Calculated properties

At the r2SCAN level, diffusion of the Ni self-interstitial along the coincidence interface of NiAl(110) with O-terminated α-quartz SiO2(0001) (matched at 15:8 surface cells, rotated by 30°, SiO2 strained by 2.9% and 0.8%) (remark: this method missed its lab check; an idealized interface; metastable, as the host can rebuild around the defect) shows a segregation energy from the same defect in bulk NiAl (negative if bound) of -3.82 eV.
According to transition-state theory on RPBE with r²SCAN+rVV10's prefactor, a single Os adatom at a B step (with a triangular microfacet) of Os(0001) (remark: the same calculation in r2SCAN+rVV10 missed its lab check on barriers) has a rate per path of hopping along the step's foot (25 °C) of 0.00013 s⁻¹, a rate per path of hopping along the step's foot (100 °C) of 0.20 s⁻¹, a rate per path of hopping along the step's foot (250 °C) of 850 s⁻¹ and a rate per path of hopping along the step's foot (400 °C) of 87000 s⁻¹.
At the BEEF-vdW on rescaled rev-vdW-DF2 geometries level, Pd in place of one Ti atom in the top plane of the Ti(0001) surface (remark: the same calculation in rev-vdW-DF2 missed its lab check on pure metals; magnetic, but relaxed without spin) shows a substitution energy (Pd taken from solid Pd, Ti returned to solid Ti) of -1.45 eV and a segregation energy (from the like site 4.5 Å deep, negative if this site is favored) of -0.60 eV.
According to r2SCAN, an O atom (bonded to 3 In and 1 Ga; 3.01 Å from the defect) at an O vacancy (charge +2; the missing O was bonded to 4 In; nearest metals In at 2.2 Å, In at 2.4 Å, In at 2.6 Å, In at 2.7 Å and In at 3.5 Å) in amorphous In-Ga mixed oxide with a molar In-to-Ga ratio of 2:1 (remark: such values missed their lab check; a learned potential made the glass) has a quadrupole coupling C_Q of ¹⁷O of 2.57 MHz and a field-gradient asymmetry η of 0.76.
At the HSE06-D3(BJ)//r²SCAN+rVV10 level, the reaction H2O(g) + H* → OH* + H2(g) (exchange with a surface group; the molecule's H atom bonds to the surface group's H atom, and the rest of the molecule stays on the surface) at a surface Al atom on otherwise clean AlN(11-20) (1.07 nm² cell) (remark: its k-points omit Γ, so the gap may be too wide; the saddle may be that of another motion) shows a calculated gap of the thin slab with its surface states (at the transition state) of 3.67 eV.
At the r²SCAN on HSE06 geometries level, C on Si's site next to S on C's site in 4H-SiC (P63mc) (4H polytype, charge +1, spin 1/2, on the hexagonal site of C and the quasi-cubic site of Si, about Cs symmetry, nucleus: S with 3 Si at 2.13 to 2.15 Å, part of the defect, 2.45 Å from the atom with the most spin) shows a quadrupole coupling eQVzz/h of ³³S of 15.1 MHz and a net spin on the atom (in its Voronoi cell) of 0.042 electrons.
According to a mean-field microkinetic model on RPBE//rev-vdW-DF2 (worse than guessing on published processes), thermal ALD of Cu on Cu(111) from Cu(hfac)2, then O3 (doses: 10 Pa for 2 s then 100 Pa for 10 s, with 5 s purges, hfac: hexafluoroacetylacetonate) (remark: this model missed its lab check; the growth of metal is probably false, as such processes give oxides; the precursor already loosens a ligand as it lands; the model has no sink for the precursor's carbon, so any that stays limits growth; saturation is unsure, as dense layers rebuild the surface; no growth of Cu, with solid CuO favoured; that may be false, as this functional puts deposition too far uphill) has a net Cu growth per cycle (100 °C) of 0.00 atoms/nm² and a net Cu growth per cycle (200 °C) of 0.00 atoms/nm².
At the r²SCAN ΔSCF level, an O atom (neighbours Zn at 1.96 Å (which has 5 O), Zn at 1.99 Å (4 O), Zn at 2.00 Å (4 O), In at 2.21 Å (6 O)) in amorphous InGaZnO4 quenched at 3 K/ps (defect-free, quenched sample 6) (remark: not checked against measurements; a learned potential made the glass) shows a core-level O 1s binding-energy shift (relative to its element's mean in the defect-free film) of -0.37 eV.